Relaxed structures from a DFT study of these cases:
- bulk monoclinic (P21/c) HfO2; clamped to the polar phase's lattice in its (001) plane, twofold axis a along the polar phase's long axis
- bulk rutile IrO2; stress-free
- a shorted capacitor of monoclinic (P21/c) HfO2 (001) between O-ended IrO2(100) electrodes; 8 cation planes thick, clamped to the polar phase's lattice, twofold axis a along the polar phase's long axis, rutile IrO2 strained to fit the film, abrupt single-domain model

They can include metastable forms, forms that only their symmetry keeps from distorting, and reference structures, such as a clean host or a free molecule. Many lattices were held, and may come from another functional. Learned potentials proposed many of the starting structures, and made any amorphous part.

A periodic stack of film and electrode (48 Hf, 30 Ir and 156 O atoms), relaxed in r2SCAN+rVV10 with its third lattice vector free:
234
Lattice="5.2214 0 0 0 15.0354 0 -2.0371 -3.9521 32.9176" pbc="T T T"
Hf 2.667 12.294 0.149
O 2.05 9.027 0.242
Hf 0.157 9.747 0.185
Hf 2.869 7.21 0.332
O 1.761 4.085 0.461
O 4.764 7.862 0.626
O 1.398 13.782 0.622
O 3.856 0.811 0.95
O 3.869 10.76 1.2
O 1.153 1.218 1.34
O 3.992 5.611 1.325
O 1.323 6.259 1.397
O 1.251 11.189 1.428
O 3.608 13.178 1.821
O 3.418 3.006 2.003
Hf 2.356 -0.198 2.254
Hf 2.379 4.717 2.42
O 3.111 7.872 2.458
Hf 2.435 9.758 2.478
Hf 4.966 1.917 2.69
Hf 4.98 7.007 2.72
Hf 5.008 12.006 2.752
O 0.634 8.842 2.886
O 0.785 3.628 3.018
O 0.968 13.605 3.132
O 3.864 0.378 3.661
O 3.837 5.395 3.809
O 3.871 10.471 3.788
O 1.351 0.914 3.928
O 1.304 5.929 3.943
O 1.366 10.947 3.998
O 4.299 12.759 4.612
O 4.372 2.635 4.676
O 4.483 7.647 4.746
Hf 0.217 -0.592 4.928
Hf 0.178 4.394 4.928
Hf 0.192 9.421 4.954
Hf 2.808 1.548 5.332
Hf 2.815 6.575 5.312
Hf 2.807 11.605 5.389
O 1.852 8.366 5.503
O 1.779 3.284 5.584
O 1.705 13.284 5.686
O 3.932 0.008 6.328
O 3.943 5.013 6.355
O 3.955 10.061 6.353
O 1.224 0.546 6.543
O 1.238 5.554 6.521
O 1.231 10.562 6.568
O 3.39 2.255 7.296
O 3.378 7.27 7.271
O 3.437 12.323 7.308
Hf 2.368 4.005 7.509
Hf 2.382 9.017 7.508
Hf 2.364 14.052 7.55
Hf -0.247 1.161 7.948
Hf -0.247 6.163 7.916
Hf -0.228 11.193 7.972
O 0.769 7.928 8.128
O 0.78 2.9 8.179
O 0.82 12.912 8.247
O 3.842 4.612 8.935
O 3.838 9.655 8.923
O 3.856 -0.386 8.956
O 1.344 0.154 9.145
O 1.326 5.154 9.121
O 1.345 10.158 9.141
O 4.359 6.894 9.828
O 4.404 1.864 9.902
O 4.403 11.886 9.943
Hf 0.208 3.604 10.121
Hf 0.178 8.619 10.08
Hf 0.207 13.646 10.15
Hf 2.82 5.743 10.51
Hf 2.796 10.792 10.549
Hf 2.817 0.764 10.562
O 1.796 2.513 10.786
O 1.733 7.473 10.759
O 1.786 12.528 10.827
O 3.957 4.219 11.533
O 3.94 9.252 11.492
O 3.947 -0.785 11.563
O 1.239 -0.242 11.731
O 1.221 9.748 11.707
O 1.249 4.76 11.75
O 3.479 6.519 12.374
O 3.405 1.481 12.502
Hf 2.36 8.177 12.645
O 3.345 11.45 12.579
Hf 2.375 3.219 12.743
Hf 2.38 13.248 12.762
Hf -0.259 5.356 13.139
Hf -0.228 10.397 13.101
Hf -0.214 0.375 13.162
O 0.809 2.139 13.41
O 0.768 12.121 13.404
O 0.88 7.036 13.479
O 3.819 8.85 14.041
O 3.894 -1.174 14.157
O 3.824 3.873 14.153
O 1.284 9.306 14.249
O 1.359 -0.639 14.28
O 1.31 4.404 14.42
O 4.179 6.239 14.923
O -0.82 1.147 15.066
O -0.679 10.962 15.206
Hf 0.139 7.807 15.32
Hf 0.218 2.862 15.393
Hf 0.224 12.788 15.402
Hf 2.729 10.005 15.484
Hf 2.808 0.053 15.678
Hf 2.814 4.99 15.822
O 2.103 11.856 15.777
O 1.768 1.778 16.078
O 1.544 6.674 16.256
O 3.853 -1.493 16.714
O 4.036 3.603 16.731
O 3.907 8.756 16.688
O 1.198 -0.836 16.753
O 1.373 9.154 16.895
O 1.334 3.992 17.12
O 3.799 6.1 17.428
O 0.42 11.973 17.495
O 3.437 0.723 17.611
Hf 2.333 12.588 17.846
Hf 2.477 7.537 17.936
Hf -0.19 10.101 17.954
Hf 2.328 2.283 18.134
Hf -0.194 -0.452 18.205
Hf -0.16 4.802 18.356
O 3.265 10.973 18.629
O 0.497 1.382 18.715
O 1.439 6.092 18.979
O 3.488 3.597 19.142
O -0.309 8.469 19.113
O 1.386 -1.321 19.237
O 3.916 -1.596 19.526
O 2.29 8.405 19.822
O 0.592 10.844 19.768
O 2.559 1.156 20.038
O 0.712 3.634 19.987
O -1.089 5.934 20.043
Ir -1.09 11.66 20.564
Ir 2.48 -0.733 20.728
Ir 0.815 1.773 20.748
Ir 2.392 6.603 20.734
Ir 0.631 9.095 20.707
Ir -1.025 4.165 20.894
O 2.535 12.454 21.442
O -0.963 9.902 21.505
O 0.879 -0.033 21.589
O -0.884 2.365 21.62
O 0.771 7.334 21.573
O 2.528 4.854 21.667
O -0.081 -2.614 22.121
O 1.672 9.881 22.187
O 3.483 -0.085 22.264
O 3.394 7.349 22.287
O 1.665 2.377 22.414
O -0.078 4.853 22.446
Ir 3.304 9.183 23.046
Ir 1.577 11.694 22.978
Ir -0.132 -0.827 23.056
Ir -0.168 6.673 23.148
Ir 3.357 1.674 23.151
Ir 1.592 4.176 23.212
O 1.493 -1.571 23.877
O -0.278 8.485 23.913
O 3.197 10.98 23.861
O -0.242 0.93 23.994
O 3.235 3.452 24.042
O 1.469 5.974 24.024
O 0.607 10.968 24.541
O -1.138 -1.561 24.564
O 2.363 8.46 24.613
O 2.355 0.969 24.673
O 0.62 3.469 24.742
O -1.112 5.972 24.716
Ir 2.451 -0.842 25.44
Ir 0.725 9.191 25.435
Ir -1.03 11.687 25.398
Ir 0.72 1.671 25.542
Ir 2.474 6.693 25.531
Ir -1.011 4.184 25.579
O 2.556 -2.641 26.239
O 0.818 -0.139 26.315
O -0.915 9.9 26.258
O -0.909 2.393 26.42
O 2.581 4.919 26.43
O 0.842 7.43 26.353
O -0.059 -2.62 26.944
O 3.411 -0.108 26.991
O 3.48 7.4 27.049
O 1.724 9.902 26.953
O 1.683 2.409 27.095
O -0.014 4.901 27.102
Ir -0.183 -0.842 27.84
Ir 3.362 9.204 27.831
Ir 1.588 11.693 27.774
Ir 3.302 1.647 27.924
Ir -0.102 6.704 27.912
Ir 1.601 4.19 27.983
O 3.263 11.021 28.538
O 1.505 -1.545 28.58
O -0.313 0.918 28.736
O -0.198 8.528 28.691
O 3.228 3.426 28.842
O 1.522 6.003 28.794
O 0.654 11.014 29.322
O -1.17 -1.531 29.373
O 2.287 0.87 29.403
O -1.077 5.965 29.425
O 2.426 8.546 29.412
O 0.641 3.421 29.51
Ir -1.016 -3.33 30.095
Ir 2.35 -0.933 30.245
Ir 0.698 1.592 30.276
Ir -0.976 4.201 30.327
Ir 2.592 6.783 30.285
Ir 0.803 9.265 30.26
O -0.94 9.937 30.936
O 2.462 -2.796 30.994
O 0.61 -0.299 30.958
O 2.653 5.042 31.243
O 0.947 7.465 31.185
O -0.701 2.522 31.516
O 1.801 2.214 31.745
O -0.321 -2.746 31.844
O -1.604 7.358 31.848
O 1.739 9.768 32.013
O 2.664 -0.523 32.274
Hf -1.918 11.096 32.637
Hf -1.866 1.316 32.785
Hf 0.826 -1.431 32.864
